Relaxed structures from a DFT study of SiH2Cl adsorbed on Ni/Si-terminated NiSi(111) precovered with 1.9 (EtCp) per nm²

They can include metastable forms and reference structures, such as a clean host or a free molecule. Learned potentials proposed many of the starting structures, and made any amorphous part.

A slab (C21ClH29Ni56Si65), relaxed in rev-vdW-DF2 with the first 68 atoms held:
172
Lattice="12.7812 0 0 -2.3901 12.0786 0 0 0 27.5" pbc="T T F"
Si 12.391 1.375 6
Si 5.402 4.395 6
Si 11.195 7.415 6
Si 4.207 10.434 6
Ni 7.761 0.351 6.214
Ni 0.773 3.371 6.214
Ni 6.566 6.391 6.214
Ni -0.422 9.41 6.214
Si 2.795 2.331 6.349
Si 8.588 5.351 6.349
Si 1.6 8.37 6.349
Si 7.393 11.39 6.349
Si 8.068 2.721 6.425
Si 1.08 5.741 6.425
Si 6.873 8.76 6.425
Si -0.115 11.78 6.425
Ni 10.09 1.681 6.56
Ni 3.102 4.701 6.56
Ni 8.895 7.721 6.56
Ni 1.907 10.74 6.56
Si 5.46 0.657 6.774
Si 11.253 3.677 6.774
Si 4.265 6.697 6.774
Si 10.058 9.716 6.774
Ni 4.741 2.824 7.511
Ni 10.534 5.844 7.511
Ni 3.546 8.863 7.511
Ni 9.339 11.883 7.511
Ni 1.213 1.257 7.78
Ni 7.007 4.277 7.78
Ni 0.018 7.296 7.78
Ni 5.811 10.316 7.78
Si 7.483 0.404 8.517
Si 0.494 3.424 8.517
Si 6.288 6.443 8.517
Si -0.701 9.463 8.517
Ni 8.646 2.4 8.731
Ni 1.658 5.42 8.731
Ni 7.451 8.439 8.731
Ni 0.463 11.459 8.731
Si 10.668 1.36 8.866
Si 3.16 1.75 8.942
Si 3.68 4.379 8.866
Si 8.953 4.77 8.942
Si 9.473 7.399 8.866
Si 1.965 7.789 8.942
Si 2.485 10.419 8.866
Si 7.758 10.809 8.942
Ni 5.182 0.71 9.077
Ni 10.975 3.73 9.077
Ni 3.987 6.749 9.077
Ni 9.78 9.769 9.077
Si 6.345 2.706 9.291
Si -0.643 5.725 9.291
Si 5.15 8.745 9.291
Si -1.838 11.765 9.291
Ni -0.167 1.853 10.028
Ni 5.627 4.873 10.028
Ni -1.362 7.892 10.028
Ni 4.432 10.912 10.028
Ni 9.087 0.286 10.296
Ni 2.099 3.305 10.296
Ni 7.892 6.325 10.296
Ni 0.903 9.345 10.296
Si 8.368 2.453 11.033
Si 1.38 5.472 11.033
Si 7.173 8.492 11.033
Si 0.185 11.512 11.033
Ni 8.345 10.506 11.249
Ni 3.725 1.442 11.252
Ni 9.542 4.466 11.264
Ni 2.542 7.497 11.268
Si 5.733 0.373 11.41
Si 11.568 3.392 11.408
Si 4.053 3.791 11.436
Si 4.548 6.418 11.409
Si 9.835 6.831 11.429
Si 10.342 9.434 11.414
Si 2.855 9.833 11.447
Si 11.043 0.767 11.47
Ni 6.082 2.719 11.568
Ni -0.925 5.744 11.572
Ni 4.885 8.77 11.576
Ni -2.104 11.787 11.582
Si 7.258 4.736 11.726
Si 6.079 10.773 11.727
Si 1.437 1.741 11.838
Si 0.267 7.741 11.784
Ni 7.639 0.883 12.592
Ni 0.721 3.909 12.613
Ni 6.436 6.934 12.605
Ni -0.531 9.925 12.604
Ni 9.933 2.336 12.811
Ni 2.973 5.37 12.804
Ni 8.727 8.379 12.812
Ni 1.745 11.383 12.807
Si 3.443 1.371 13.619
Ni 4.647 3.381 13.637
Si 9.143 4.384 13.641
Ni 10.281 6.426 13.631
Si 8.012 10.45 13.648
Ni 11.587 0.417 13.693
Si 2.216 7.407 13.67
Ni 3.389 9.428 13.658
Si 11.846 2.822 13.945
Ni 6.861 4.705 13.87
Ni 5.675 10.746 13.862
Si 6.795 2.5 14.017
Si -0.543 5.362 13.966
Ni -0.112 7.605 13.961
Si 5.545 8.546 14.026
Si 10.649 8.711 13.991
Si -1.407 11.578 14.005
Si 3.638 11.735 14.046
Ni 1.097 1.754 14.108
Si 4.841 5.699 14.058
Si 9.322 0.63 14.216
Si 2.473 3.712 14.223
Si 8.077 6.706 14.242
Si 1.149 9.685 14.224
C 7.138 1.66 15.733
C -1.062 10.7 15.718
C 6.206 0.423 15.84
H 0.95 1.582 15.765
C 5.89 7.712 15.751
C 10.818 9.436 15.786
C 4.984 6.455 15.855
C 0.381 10.162 15.944
C 8.573 1.096 15.951
C 7.331 7.169 15.979
Si 1.647 2.947 16.221
H 5.225 0.659 16.279
H 3.988 6.665 16.276
H 9.838 9.625 16.254
H 9.235 1.81 16.466
H 6.902 2.39 16.529
H 7.98 7.899 16.49
C -1.107 8.416 16.487
H 5.64 8.439 16.546
H 7.592 10.544 16.476
H 1.026 10.867 16.493
H -1.321 11.411 16.526
H 9.004 4.902 16.633
C 5.82 5.487 16.64
H 2.202 8.196 16.627
C 0.18 8.833 16.625
C 4.647 11.513 16.606
C 7.113 5.878 16.734
C 5.951 11.878 16.689
H 0.799 6.092 16.817
H 11.289 7.453 16.826
H 0.573 3.594 17.029
H 5.423 4.546 17.032
H 4.241 10.576 16.998
C 1.321 8.141 17.298
C 7.07 11.085 17.294
H 11.018 0.537 17.359
C 8.237 5.147 17.396
Cl 3.073 2.217 17.578
C 1.06 6.694 17.702
H 7.867 4.187 17.794
H 6.65 10.308 17.954
C 8.11 11.925 18.043
H 9.314 6.904 18.143
H 1.95 6.248 18.169
H 1.606 8.746 18.181
H 0.23 6.618 18.42
C 8.907 5.953 18.518
H 8.873 11.277 18.5
H 10.035 0.442 18.844
H 9.738 5.385 18.961
H 8.187 6.188 19.317

A slab (C21ClH29Ni56Si65), relaxed in rev-vdW-DF2 with the first 68 atoms held:
172
Lattice="12.7812 0 0 -2.3901 12.0786 0 0 0 27.5" pbc="T T F"
Si 12.391 1.375 6
Si 5.402 4.395 6
Si 11.195 7.415 6
Si 4.207 10.434 6
Ni 7.761 0.351 6.214
Ni 0.773 3.371 6.214
Ni 6.566 6.391 6.214
Ni -0.422 9.41 6.214
Si 2.795 2.331 6.349
Si 8.588 5.351 6.349
Si 1.6 8.37 6.349
Si 7.393 11.39 6.349
Si 8.068 2.721 6.425
Si 1.08 5.741 6.425
Si 6.873 8.76 6.425
Si -0.115 11.78 6.425
Ni 10.09 1.681 6.56
Ni 3.102 4.701 6.56
Ni 8.895 7.721 6.56
Ni 1.907 10.74 6.56
Si 5.46 0.657 6.774
Si 11.253 3.677 6.774
Si 4.265 6.697 6.774
Si 10.058 9.716 6.774
Ni 4.741 2.824 7.511
Ni 10.534 5.844 7.511
Ni 3.546 8.863 7.511
Ni 9.339 11.883 7.511
Ni 1.213 1.257 7.78
Ni 7.007 4.277 7.78
Ni 0.018 7.296 7.78
Ni 5.811 10.316 7.78
Si 7.483 0.404 8.517
Si 0.494 3.424 8.517
Si 6.288 6.443 8.517
Si -0.701 9.463 8.517
Ni 8.646 2.4 8.731
Ni 1.658 5.42 8.731
Ni 7.451 8.439 8.731
Ni 0.463 11.459 8.731
Si 10.668 1.36 8.866
Si 3.16 1.75 8.942
Si 3.68 4.379 8.866
Si 8.953 4.77 8.942
Si 9.473 7.399 8.866
Si 1.965 7.789 8.942
Si 2.485 10.419 8.866
Si 7.758 10.809 8.942
Ni 5.182 0.71 9.077
Ni 10.975 3.73 9.077
Ni 3.987 6.749 9.077
Ni 9.78 9.769 9.077
Si 6.345 2.706 9.291
Si -0.643 5.725 9.291
Si 5.15 8.745 9.291
Si -1.838 11.765 9.291
Ni -0.167 1.853 10.028
Ni 5.627 4.873 10.028
Ni -1.362 7.892 10.028
Ni 4.432 10.912 10.028
Ni 9.087 0.286 10.296
Ni 2.099 3.305 10.296
Ni 7.892 6.325 10.296
Ni 0.903 9.345 10.296
Si 8.368 2.453 11.033
Si 1.38 5.472 11.033
Si 7.173 8.492 11.033
Si 0.185 11.512 11.033
Ni 8.34 10.503 11.245
Ni 3.735 1.446 11.272
Ni 9.537 4.466 11.27
Ni 2.544 7.491 11.265
Si 5.727 0.361 11.421
Si 11.554 3.378 11.425
Si 4.053 3.784 11.442
Si 4.533 6.401 11.422
Si 9.836 6.832 11.427
Si 10.342 9.443 11.413
Si 2.856 9.826 11.448
Si 11.045 0.762 11.501
Ni 6.082 2.713 11.567
Ni -0.926 5.743 11.569
Ni 4.884 8.76 11.572
Ni -2.097 11.796 11.605
Si 1.447 1.732 11.746
Si 7.252 4.733 11.731
Si 6.074 10.771 11.732
Si 0.27 7.736 11.774
Ni 7.634 0.877 12.594
Ni 0.701 3.906 12.571
Ni 6.43 6.923 12.599
Ni -0.531 9.914 12.606
Ni 9.939 2.345 12.819
Ni 2.957 5.315 12.818
Ni 8.726 8.38 12.807
Ni 1.735 11.361 12.818
Ni 4.605 3.349 13.636
Si 9.139 4.378 13.647
Ni 10.278 6.419 13.625
Si 8.011 10.454 13.645
Ni 11.592 0.417 13.732
Si 3.376 1.329 13.667
Si 2.215 7.369 13.666
Ni 3.39 9.402 13.652
Ni 1.05 1.704 13.9
Ni 6.851 4.69 13.877
Ni -0.125 7.575 13.939
Ni 5.676 10.741 13.87
Si 6.754 2.482 14.021
Si 11.868 2.809 14.024
Si -0.549 5.329 13.957
Si 5.554 8.537 14.021
Si 10.65 8.708 13.992
Si -1.356 11.577 14.048
Si 3.629 11.713 14.044
Si 4.819 5.671 14.051
Si 9.324 0.642 14.217
Si 2.372 3.592 14.241
Si 8.078 6.699 14.228
Si 1.149 9.636 14.225
C 7.122 1.639 15.735
C 5.899 7.693 15.742
C -1.036 10.671 15.74
C 6.201 0.393 15.839
C 4.996 6.434 15.843
C 10.809 9.431 15.794
C 8.562 1.089 15.949
C 7.343 7.155 15.966
C 0.394 10.091 15.955
H 9.827 9.645 16.244
H 5.221 0.617 16.288
H 4.01 6.642 16.284
H 9.216 1.804 16.473
H 6.878 2.363 16.534
H 7.991 7.882 16.482
C -1.149 8.396 16.506
H 5.645 8.416 16.538
H 7.632 10.567 16.458
H 1.052 10.782 16.505
Si 1.994 3.769 16.555
H 9.052 4.929 16.616
C 5.842 5.457 16.607
H 2.062 7.827 16.56
C 0.152 8.764 16.633
H -1.273 11.38 16.555
C 4.657 11.48 16.584
C 7.134 5.855 16.704
C 5.956 11.859 16.671
H 11.228 7.441 16.85
H 0.555 3.799 16.961
H 5.452 4.512 16.995
H 4.263 10.535 16.969
H 2.684 4.918 17.225
C 1.247 7.99 17.294
C 7.081 11.076 17.278
H 10.996 0.557 17.414
C 8.26 5.129 17.367
Cl 2.818 2.057 17.468
H 0.874 6.992 17.578
H 7.907 4.147 17.724
H 6.664 10.275 17.91
C 8.086 11.92 18.069
H 9.266 6.89 18.199
H 2.247 9.689 18.249
C 8.88 5.915 18.532
C 1.834 8.705 18.518
H 8.851 11.278 18.529
H 9.98 0.408 18.871
H 9.718 5.357 18.974
H 2.647 8.109 18.96
H 8.135 6.1 19.32
H 1.066 8.864 19.289

A slab (C21ClH29Ni56Si65), relaxed in rev-vdW-DF2 with the first 68 atoms held:
172
Lattice="12.7812 0 0 -2.3901 12.0786 0 0 0 27.5" pbc="T T F"
Si 12.391 1.375 6
Si 5.402 4.395 6
Si 11.195 7.415 6
Si 4.207 10.434 6
Ni 7.761 0.351 6.214
Ni 0.773 3.371 6.214
Ni 6.566 6.391 6.214
Ni -0.422 9.41 6.214
Si 2.795 2.331 6.349
Si 8.588 5.351 6.349
Si 1.6 8.37 6.349
Si 7.393 11.39 6.349
Si 8.068 2.721 6.425
Si 1.08 5.741 6.425
Si 6.873 8.76 6.425
Si -0.115 11.78 6.425
Ni 10.09 1.681 6.56
Ni 3.102 4.701 6.56
Ni 8.895 7.721 6.56
Ni 1.907 10.74 6.56
Si 5.46 0.657 6.774
Si 11.253 3.677 6.774
Si 4.265 6.697 6.774
Si 10.058 9.716 6.774
Ni 4.741 2.824 7.511
Ni 10.534 5.844 7.511
Ni 3.546 8.863 7.511
Ni 9.339 11.883 7.511
Ni 1.213 1.257 7.78
Ni 7.007 4.277 7.78
Ni 0.018 7.296 7.78
Ni 5.811 10.316 7.78
Si 7.483 0.404 8.517
Si 0.494 3.424 8.517
Si 6.288 6.443 8.517
Si -0.701 9.463 8.517
Ni 8.646 2.4 8.731
Ni 1.658 5.42 8.731
Ni 7.451 8.439 8.731
Ni 0.463 11.459 8.731
Si 10.668 1.36 8.866
Si 3.16 1.75 8.942
Si 3.68 4.379 8.866
Si 8.953 4.77 8.942
Si 9.473 7.399 8.866
Si 1.965 7.789 8.942
Si 2.485 10.419 8.866
Si 7.758 10.809 8.942
Ni 5.182 0.71 9.077
Ni 10.975 3.73 9.077
Ni 3.987 6.749 9.077
Ni 9.78 9.769 9.077
Si 6.345 2.706 9.291
Si -0.643 5.725 9.291
Si 5.15 8.745 9.291
Si -1.838 11.765 9.291
Ni -0.167 1.853 10.028
Ni 5.627 4.873 10.028
Ni -1.362 7.892 10.028
Ni 4.432 10.912 10.028
Ni 9.087 0.286 10.296
Ni 2.099 3.305 10.296
Ni 7.892 6.325 10.296
Ni 0.903 9.345 10.296
Si 8.368 2.453 11.033
Si 1.38 5.472 11.033
Si 7.173 8.492 11.033
Si 0.185 11.512 11.033
Ni 8.34 10.503 11.245
Ni 3.734 1.446 11.272
Ni 9.537 4.466 11.27
Ni 2.544 7.491 11.265
Si 5.726 0.361 11.422
Si 11.553 3.378 11.425
Si 4.053 3.784 11.441
Si 4.533 6.401 11.422
Si 9.836 6.832 11.427
Si 10.342 9.443 11.414
Si 2.856 9.826 11.448
Si 11.045 0.762 11.501
Ni 6.082 2.713 11.567
Ni -0.926 5.743 11.57
Ni 4.884 8.76 11.572
Ni -2.097 11.796 11.605
Si 1.447 1.732 11.746
Si 7.252 4.733 11.731
Si 6.074 10.771 11.732
Si 0.27 7.736 11.774
Ni 7.634 0.877 12.594
Ni 0.701 3.905 12.571
Ni 6.43 6.923 12.599
Ni -0.532 9.914 12.606
Ni 9.938 2.345 12.819
Ni 2.957 5.315 12.818
Ni 8.726 8.38 12.807
Ni 1.734 11.36 12.819
Ni 4.605 3.349 13.635
Si 9.139 4.378 13.647
Ni 10.278 6.419 13.625
Si 8.01 10.453 13.645
Ni 11.592 0.417 13.732
Si 3.376 1.329 13.667
Si 2.214 7.368 13.666
Ni 3.39 9.402 13.652
Ni 1.049 1.704 13.9
Ni 6.85 4.691 13.878
Ni -0.126 7.574 13.938
Ni 5.675 10.741 13.87
Si 6.753 2.483 14.021
Si 11.867 2.809 14.024
Si -0.55 5.329 13.958
Si 4.819 5.671 14.05
Si 5.553 8.537 14.021
Si 10.65 8.708 13.992
Si -1.355 11.577 14.048
Si 3.629 11.713 14.044
Si 9.323 0.642 14.218
Si 2.372 3.592 14.241
Si 8.078 6.699 14.229
Si 1.148 9.634 14.226
C 7.12 1.639 15.735
C 5.897 7.693 15.742
C -1.037 10.671 15.74
C 6.198 0.393 15.838
C 4.995 6.434 15.842
C 10.806 9.433 15.794
C 8.56 1.088 15.95
C 7.341 7.156 15.966
C 0.392 10.088 15.956
H 9.824 9.649 16.241
H 5.218 0.619 16.286
H 4.008 6.641 16.283
H 9.214 1.803 16.475
H 6.876 2.363 16.533
H 7.989 7.882 16.483
C -1.155 8.398 16.509
H 5.643 8.416 16.538
H 7.641 10.582 16.464
H 1.05 10.779 16.506
Si 1.994 3.77 16.555
H 9.053 4.934 16.622
C 5.84 5.456 16.605
H 2.056 7.823 16.564
C 0.147 8.762 16.635
H -1.273 11.381 16.555
C 4.652 11.481 16.585
C 7.132 5.855 16.704
C 5.952 11.859 16.672
H 11.22 7.444 16.853
H 0.555 3.792 16.963
H 5.45 4.512 16.994
H 4.258 10.536 16.969
H 2.678 4.924 17.223
C 1.24 7.986 17.296
C 7.075 11.076 17.283
C 8.258 5.13 17.37
H 10.974 0.569 17.46
Cl 2.83 2.064 17.468
H 0.865 6.988 17.577
H 7.905 4.147 17.724
H 6.656 10.264 17.9
C 8.062 11.918 18.099
H 9.254 6.892 18.21
H 2.24 9.682 18.258
C 8.869 5.916 18.539
C 1.825 8.698 18.524
H 8.827 11.277 18.56
H 9.94 0.391 18.902
H 9.706 5.359 18.985
H 2.636 8.1 18.966
H 8.12 6.097 19.323
H 1.055 8.855 19.293

A slab (C21ClH29Ni56Si65), relaxed in rev-vdW-DF2 with the first 68 atoms held:
172
Lattice="12.7812 0 0 -2.3901 12.0786 0 0 0 27.5" pbc="T T F"
Si 12.391 1.375 6
Si 5.402 4.395 6
Si 11.195 7.415 6
Si 4.207 10.434 6
Ni 7.761 0.351 6.214
Ni 0.773 3.371 6.214
Ni 6.566 6.391 6.214
Ni -0.422 9.41 6.214
Si 2.795 2.331 6.349
Si 8.588 5.351 6.349
Si 1.6 8.37 6.349
Si 7.393 11.39 6.349
Si 8.068 2.721 6.425
Si 1.08 5.741 6.425
Si 6.873 8.76 6.425
Si -0.115 11.78 6.425
Ni 10.09 1.681 6.56
Ni 3.102 4.701 6.56
Ni 8.895 7.721 6.56
Ni 1.907 10.74 6.56
Si 5.46 0.657 6.774
Si 11.253 3.677 6.774
Si 4.265 6.697 6.774
Si 10.058 9.716 6.774
Ni 4.741 2.824 7.511
Ni 10.534 5.844 7.511
Ni 3.546 8.863 7.511
Ni 9.339 11.883 7.511
Ni 1.213 1.257 7.78
Ni 7.007 4.277 7.78
Ni 0.018 7.296 7.78
Ni 5.811 10.316 7.78
Si 7.483 0.404 8.517
Si 0.494 3.424 8.517
Si 6.288 6.443 8.517
Si -0.701 9.463 8.517
Ni 8.646 2.4 8.731
Ni 1.658 5.42 8.731
Ni 7.451 8.439 8.731
Ni 0.463 11.459 8.731
Si 10.668 1.36 8.866
Si 3.16 1.75 8.942
Si 3.68 4.379 8.866
Si 8.953 4.77 8.942
Si 9.473 7.399 8.866
Si 1.965 7.789 8.942
Si 2.485 10.419 8.866
Si 7.758 10.809 8.942
Ni 5.182 0.71 9.077
Ni 10.975 3.73 9.077
Ni 3.987 6.749 9.077
Ni 9.78 9.769 9.077
Si 6.345 2.706 9.291
Si -0.643 5.725 9.291
Si 5.15 8.745 9.291
Si -1.838 11.765 9.291
Ni -0.167 1.853 10.028
Ni 5.627 4.873 10.028
Ni -1.362 7.892 10.028
Ni 4.432 10.912 10.028
Ni 9.087 0.286 10.296
Ni 2.099 3.305 10.296
Ni 7.892 6.325 10.296
Ni 0.903 9.345 10.296
Si 8.368 2.453 11.033
Si 1.38 5.472 11.033
Si 7.173 8.492 11.033
Si 0.185 11.512 11.033
Ni 9.537 4.466 11.245
Ni 3.73 1.452 11.27
Ni 2.54 7.488 11.271
Ni 8.346 10.506 11.274
Si 5.723 0.362 11.423
Si 11.033 0.794 11.411
Si 11.543 3.412 11.4
Si 4.052 3.788 11.441
Si 4.54 6.409 11.413
Si 10.362 9.414 11.425
Si 2.857 9.827 11.449
Si 9.851 6.801 11.504
Ni 6.08 2.721 11.572
Ni -0.899 5.762 11.607
Ni 4.886 8.757 11.571
Ni -2.125 11.776 11.555
Si 7.27 4.732 11.727
Si 0.25 7.774 11.749
Si 6.059 10.771 11.728
Si 1.456 1.696 11.828
Ni 7.624 0.882 12.596
Ni 0.666 3.884 12.614
Ni 6.441 6.92 12.596
Ni -0.491 9.948 12.584
Ni 9.915 2.335 12.791
Ni 2.943 5.344 12.801
Ni 8.745 8.379 12.822
Ni 1.762 11.357 12.829
Ni 11.475 0.38 13.6
Ni 4.599 3.371 13.646
Si 9.207 4.41 13.643
Si 7.947 10.416 13.649
Si 3.417 1.34 13.664
Ni 10.4 6.449 13.741
Si 2.183 7.374 13.665
Ni 3.409 9.395 13.65
Si 11.833 2.684 13.941
Ni 6.873 4.702 13.864
Ni -0.144 7.734 13.907
Ni 5.658 10.731 13.874
Si -1.73 11.397 13.922
Ni 1.083 1.575 14.047
Si 6.756 2.499 14.02
Si 4.832 5.68 14.047
Si 5.559 8.525 14.023
Si 10.674 8.848 14.012
Si -0.174 5.527 14.082
Si 3.629 11.715 14.063
Si 9.278 0.656 14.22
Si 2.378 3.644 14.206
Si 8.128 6.676 14.221
Si 1.174 9.626 14.252
C 7.113 1.662 15.742
C 5.929 7.684 15.738
C 12.03 3.323 15.753
C 0.173 4.576 15.759
C 5.006 6.439 15.845
C 6.216 0.401 15.856
C 1.616 4.013 15.94
C 8.559 1.131 15.959
C 7.367 7.13 15.954
H 5.232 0.608 16.302
C 0.12 2.21 16.277
H 11.08 3.47 16.291
H 4.021 6.666 16.284
C 1.423 2.6 16.437
H 3.444 1.917 16.513
H 9.21 1.865 16.46
H 6.862 2.389 16.536
H 8.83 4.549 16.477
H 8.024 7.847 16.471
H 5.691 8.412 16.535
H 12.513 1.236 16.583
H 2.258 4.642 16.575
H -0.077 5.25 16.598
C 5.845 5.455 16.607
Si 0.946 9.742 16.59
H 7.858 10.936 16.579
C 4.681 11.513 16.622
C 7.146 5.83 16.689
C 5.971 11.916 16.711
H 5.448 4.514 16.998
H 4.299 10.568 17.018
H 2.248 0.761 17.142
C 2.516 1.829 17.108
H 1.443 8.472 17.207
H 1.697 10.874 17.219
C 8.271 5.05 17.297
Cl -1.02 9.995 17.316
C 7.108 11.189 17.357
H 9.784 6.621 17.452
H 6.746 10.232 17.768
H 7.856 4.242 17.923
H 10.598 0.869 18.064
C 9.266 5.896 18.099
C 2.792 2.346 18.529
H 3.086 3.406 18.523
C 7.807 12 18.456
H 10.034 5.256 18.558
H 8.763 6.454 18.903
H 8.649 11.433 18.88
H 3.608 1.771 18.99
H 1.899 2.245 19.164
H 9.499 0.165 19.271
